Computed values

compound  theory  separation work [J/m²]  shortest distance across the interface [angstrom]  potential step due to the interface dipole [eV]
SrIn2P2(0001) (P6_3/mmc) on MoTe2(0001) (P6_3/mmc)  r2SCAN+rVV10  0.761  3.01  -0.0498